Q: What does DFT-HSE06 give for an Al_{Zn} center in AgZn2Ga (space group #123) (on 1 of 16 sublattice sites)?
A: The substitution energy is 0.19 eV.

Task: estimate the DFT-HSE06 result for the Hf2NiCu3Ga2 (11-20) surface (space group #156) (film 6.2 angstroms in thickness) (remark: doubtful: it includes the strain energy of another functional's geometry).
Answer: surface energy σ 1.89 J m⁻²

Task: estimate the DFT-HSE06 result for a C_{N} center (site 1 of 2) in Ti8N3O (space group #12) (on 1 of 9 sublattice sites).
Answer: density of electronic states g(E) within roughly 0.4 eV on either side of the Fermi level 0.510 states/eV per atom

Task: estimate the DFT-PBEsol result for Ti4Co16Cu3Ni (space group #215).
Answer: average volume per atom 11.5 A^3/atom

Task: estimate the DFT-r2SCAN result for ordered In1.5Ga0.5Al2NP3 (space group #8).
Answer: enthalpy of mixing ΔH_mix from the P3m1 end members In2Al2NP3 and Ga2Al2NP3 39.43 meV atom⁻¹

Q: What does DFT-PBEsol give for an Al_{Mo} center (site 3 of 3) in a sheet of ordered W0.4Mo0.6S0.4Se1.6 (on 1 of 6 sublattice sites)?
A: The calculated maximum gap around the Fermi energy is 1.006 eV and the calculated energy of the lowest unoccupied state relative to the highest occupied state is 0.000 eV.

Task: estimate the r²SCAN+rVV10 result for the CrMo2CN2 (11-20) surface (space group #187) (film 4.2 angstroms in thickness).
Answer: electron work function 4.24 eV

Q: What does DFT-r2SCAN give for a neutral Pt vacancy in La4Pt (space group I4/m) (25-atom cell)?
A: The mean outward relaxation of the nearest neighbours around the defect is 0.011 Å and the largest atomic shift in the host crystal is 0.166 Å.

Q: What does DFT-r2SCAN give for a V_{W} (q = 0) center in W3Ni2N (space group #213) (24-atom host supercell, chemical potentials taken from the elemental phases)?
A: The formation enthalpy is 2.19 eV.

Task: estimate the DFT (LDA) result for an atomically thin sheet of ThOPo (space group #129) (1L) (remark: doubtful: it includes the strain energy of another functional's geometry).
Answer: enthalpy of formation -2.61 eV/atom

Task: estimate the DFT-PBEsol result for the Pd4AgSn (100) surface (space group #12) (film 12.6 angstroms in thickness).
Answer: density of electronic states g(E) within roughly 0.2 eV on either side of the Fermi level 0.476 states/eV per atom

Task: estimate the rVV10 result for an atomically thin sheet of HfTaNb2S8 (space group #12) (1L).
Answer: electron work function 5.62 eV